formula & symmetry & case & theory & remark & defect formation enthalpy ΔHf [eV] \\
\hline
CdIn2GeO6 & R3, #146 & neutral V_{Cd}, 40-site supercell, all Δμ = 0 relative to the elemental phases & SOGGA & doubtful: it includes the strain energy of another functional's geometry & 4.9 \\
Ti5InGa2 & I4/mcm, #140 & neutral In_{Ti} (11-fold site), 32-site supercell, all Δμ = 0 relative to the elemental phases & LDA & doubtful: it includes the strain energy of another functional's geometry & 0.3 \\
Sc5Si2Bi & Fmmm, #69 & neutral Sc_{Bi}, 32-site supercell, all Δμ = 0 relative to the elemental phases & r²SCAN+D3(BJ) & - & 3.5 \\
Mg4Sn3Ge3O16 & P3m1 & neutral O vacancy (next to 2 Ge and 1 Mg), 26-atom cell, from the pure elements & r²SCAN & - & 4.4 \\
Hf6C5 & R-3m, #166 & neutral Hf_{i}, 33-site supercell, μ_C at the C-rich limit & GAM & doubtful: it includes the strain energy of another functional's geometry & 3.4 \\
Au4In2Sb & P21/m, #11 & neutral In_{i}, 28-site supercell, all Δμ = 0 relative to the elemental phases & SG4 & doubtful: it includes the strain energy of another functional's geometry & 0.3 \\
Ca2PdCuP2 & P-6m2, #187 & neutral O_{i}, 24-site supercell, all Δμ = 0 relative to the elemental phases & SevenNet-0 (machine-learned potential) & - & -2.2 \\
NaBa4CuC2O10 & I-42m & neutral Ba vacancy, 36-atom cell, from the pure elements & r²SCAN+D4 & - & 8.2 \\
WMo3 & Pm-3n & neutral Mo-on-W antisite, 32-atom cell, W-rich & BEEF-vdW & doubtful: it includes the strain energy of another functional's geometry & -0.1 \\
Sc9Ga3O2 & P-3m1, #164 & neutral V_{Ga} (site 2 of 2), 28-site supercell, all Δμ = 0 relative to the elemental phases & HSE & doubtful: it includes the strain energy of another functional's geometry & 3.1 \\
Ti2TaSn & P42/mmc, #131 & neutral Ti_{Ta}, 32-site supercell, all Δμ = 0 relative to the elemental phases & r²SCAN+SOC & - & -0.5 \\
TiHf2C2N & P3m1, #156 & neutral V_{C} (next to 3 Hf and 3 Ti), 24-site supercell, all Δμ = 0 relative to the elemental phases & r²SCAN+SOC & - & 1.9 \\
Ca3CuIn3Si2 & P31m, #157 & neutral O_{i}, 27-site supercell, all Δμ = 0 relative to the elemental phases & MACE-MPA-0 (machine-learned potential) & - & -4.2 \\
Sc10Ge3Te3 & P-62m, #189 & neutral Ge_{Te}, 32-site supercell, all Δμ = 0 relative to the elemental phases & SevenNet-0 (machine-learned potential) & - & -0.1 \\
PtSnNb2S8 & - & neutral Pt-on-Nb antisite (site 2 of 2) in a sheet, 36-atom cell, from the pure elements & HSE & doubtful: it includes the strain energy of another functional's geometry & 2.0 \\
Mg4In5Ga & P-1 & neutral In-on-Mg antisite (next to 1 Ga, 8 In and 3 Mg), 30-atom cell, from the pure elements & GGA-PBEsol & - & 0.3 \\